Computed values

We ran transition-state theory on r2SCAN+rVV10 on the etch step (*Si)2(*SiCl)CCl + HCl(g) → (*Si)2CHCl + *SiCl2 (HCl breaking the C-Si dimer bond; C in place of the reacting Si atom) on Cl-terminated Si(100)-(2×1) (one Cl per dimer atom) (A_cell = 1.18 nm²) (remark: this method missed its lab check on barriers; a lower path may exist) and found that its log10(r/s⁻¹) for barrier crossing per vacant site from the gas at 1 Torr and 25 °C is -24.2, its log10(r/s⁻¹) for barrier crossing per vacant site from the gas at 1 Torr and 250 °C is -12.4, its log10(r/s⁻¹) for barrier crossing per vacant site from the gas at 1 Torr and 600 °C is -6.0, its log10 of the rate constant in s⁻¹ for reaction from the adsorbed state at 25 °C is -17.9 and its log10 of the rate constant in s⁻¹ for reaction from the adsorbed state at 250 °C is -5.3.
When the etch step (*CH2)SiF(CH3)2 + HF(g) → *CH3 + SiF2(CH3)2(g) (HF breaking the last Si-C back bond) on α-cristobalite SiO2(101) surface with 4.9 single silanols/nm² (A_cell = 1.63 nm²) is calculated with transition-state theory on HSE06-D3(BJ)//r2SCAN+rVV10 with a ωB97M-V cluster correction (remark: r2SCAN+rVV10 missed its lab check on barriers), the log10(r/s⁻¹) for barrier crossing per vacant site from the gas at 1 Torr and 25 °C is -19.0, the log10(r/s⁻¹) for barrier crossing per vacant site from the gas at 1 Torr and 250 °C is -9.6, the log10(r/s⁻¹) for barrier crossing per vacant site from the gas at 1 Torr and 600 °C is -4.6, the log10 of the rate constant in s⁻¹ for reaction from the adsorbed state at 25 °C is -13.9, the log10 of the rate constant in s⁻¹ for reaction from the adsorbed state at 250 °C is -2.6 and the log10 of the rate constant in s⁻¹ for reaction from the adsorbed state at 600 °C is 3.4.
We ran transition-state theory on HSE06-D3(BJ)//r2SCAN+rVV10 with a ωB97M-V cluster correction on the etch step (*Ge)(*GeH)2GeCl + HCl(g) → (*GeH)2GeCl2 + *GeH (HCl breaking the Ge-Ge back bond) on Ge(110):H (1 H per top Ge) (A_cell = 1.36 nm²) (remark: r2SCAN+rVV10 missed its lab check on barriers) and found that its log10(r/s⁻¹) for barrier crossing per vacant site from the gas at 1 Torr and 25 °C is -29.7, its log10(r/s⁻¹) for barrier crossing per vacant site from the gas at 1 Torr and 250 °C is -15.4, its log10(r/s⁻¹) for barrier crossing per vacant site from the gas at 1 Torr and 600 °C is -7.6, its log10 of the rate constant in s⁻¹ for reaction from the adsorbed state at 25 °C is -23.7 and its log10 of the rate constant in s⁻¹ for reaction from the adsorbed state at 250 °C is -8.3.
We ran transition-state theory on HSE06-D3(BJ)//r2SCAN+rVV10 with a ωB97M-V cluster correction on the etch step (*C)3Si• + CF4(g) → (*C)3SiF + CF3(g) (the dangling bond taking F from CF4) on H/4H-SiC(0001) at a coverage of one H on every surface Si site (A_cell = 0.98 nm²) (remark: r2SCAN+rVV10 missed its lab check on barriers; on the hexagonally stacked one of this polytype's two terraces; semilocal DFT tends to lower or remove radicals' barriers) and found that its log10(r/s⁻¹) for barrier crossing per vacant site from the gas at 1 Torr and 25 °C is -17.5, its log10(r/s⁻¹) for barrier crossing per vacant site from the gas at 1 Torr and 250 °C is -8.5, its log10(r/s⁻¹) for barrier crossing per vacant site from the gas at 1 Torr and 600 °C is -3.5 and its log10 of the rate constant in s⁻¹ for reaction from the adsorbed state at 25 °C is -9.1.
We ran transition-state theory on HSE06-D3(BJ)//r2SCAN+rVV10 on the etch step CH2F2(g) → CH2F (on 1 S) + F (on 1 Zn) (CH2F2 breaking its C-F bond) on bare zinc-blende ZnS(110) (1.22 nm² cell) (remark: not checked against measurements) and found that its log10(rate/s⁻¹) per free site, from the gas at 1 Torr and 25 °C is -18.3, its log10(rate/s⁻¹) per free site, from the gas at 1 Torr and 250 °C is -9.7, its log10(rate/s⁻¹) per free site, from the gas at 1 Torr and 600 °C is -4.9, its log10 of the rate constant (s⁻¹) from the adsorbed state at 25 °C is -12.9, its log10 of the rate constant (s⁻¹) from the adsorbed state at 250 °C is -2.2 and its log10 of the rate constant (s⁻¹) from the adsorbed state at 600 °C is 3.4.
We ran transition-state theory on HSE06-D3(BJ)//r2SCAN+rVV10 with a CCSD(T) cluster correction on the reaction N-H* + ZnMe2 → N-ZnMe* + CH4 (first ligand exchange) on (0001) surface of β-Si3N4 covered with NH2 (6.0 nm⁻²) and NH (6.0 nm⁻²) (A_cell = 1.50 nm²) (remark: r2SCAN+rVV10 missed its lab check on barriers) and found that its log10(r/s⁻¹) per free site from the gas at 1 Torr and 100 °C is -7.7, its log10(r/s⁻¹) per free site from the gas at 1 Torr and 200 °C is -5.9, its log10(r/s⁻¹) per free site from the gas at 1 Torr and 300 °C is -4.6, its log10(r/s⁻¹) per free site from the gas at 1 Torr and 400 °C is -3.7, its log10 of the rate constant (s⁻¹) for reaction from the adsorbed state at 100 °C is -5.1 and its log10 of the rate constant (s⁻¹) for reaction from the adsorbed state at 200 °C is -1.4.
We ran transition-state theory on HSE06-D3(BJ)//r2SCAN+rVV10 on the etch step CH3Cl(g) → CH3 (on 1 As) + Cl (on 1 Ga) (CH3Cl breaking its C-Cl bond) on clean GaAs(110) surface (A_cell = 1.35 nm²) (remark: not checked against measurements) and found that its log10(r/s⁻¹) for barrier crossing per vacant site from the gas at 1 Torr and 25 °C is -1.3, its log10(r/s⁻¹) for barrier crossing per vacant site from the gas at 1 Torr and 250 °C is 0.1, its log10(r/s⁻¹) for barrier crossing per vacant site from the gas at 1 Torr and 600 °C is 1.1, its log10 of the rate constant in s⁻¹ for reaction from the adsorbed state at 25 °C is -0.5, its log10 of the rate constant in s⁻¹ for reaction from the adsorbed state at 250 °C is 4.6 and its log10 of the rate constant in s⁻¹ for reaction from the adsorbed state at 600 °C is 7.3.
When the etch step (*C)2(*CH)CH + H(g) → (*C)2CH2 + *CH• (H• breaking the C-C dimer bond) on diamond(100)-(2×1), with one H on each dimer atom (1.01 nm² cell) is calculated with transition-state theory on RPBE//r2SCAN+rVV10 (remark: r2SCAN+rVV10 missed its lab check on barriers; semilocal DFT tends to lower or remove radicals' barriers), the log10(rate/s⁻¹) per free site, from the gas at 1 Torr and 25 °C is -22.1, the log10(rate/s⁻¹) per free site, from the gas at 1 Torr and 250 °C is -10.3 and the log10(rate/s⁻¹) per free site, from the gas at 1 Torr and 600 °C is -4.0.
When the ligand transfer F* + NbCl5 → Cl* + NbFCl4, which hands Cl to a top Zr atom (originally bonded to 5 F and 3 O) on ZrO2(-111) (monoclinic, fluorinated surface, 18.0 F/nm²) (1.33 nm² slab cell) is calculated with transition-state theory on rev-vdW-DF2//r2SCAN+rVV10 (remark: r2SCAN+rVV10 missed its lab check on barriers; a higher saddle may lie on the way; the products lie above the transition state; the starting site has a lower form; the surface is metastable, as it has a lower form), the log10(rate/s⁻¹) per free site, from the gas at 1 Torr and 150 °C is -0.6, the log10(rate/s⁻¹) per free site, from the gas at 1 Torr and 250 °C is -0.6, the log10(rate/s⁻¹) per free site, from the gas at 1 Torr and 350 °C is -0.5, the log10 of the rate constant (s⁻¹) from the adsorbed state at 150 °C is 5.9, the log10 of the rate constant (s⁻¹) from the adsorbed state at 250 °C is 7.1 and the log10 of the rate constant (s⁻¹) from the adsorbed state at 350 °C is 7.8.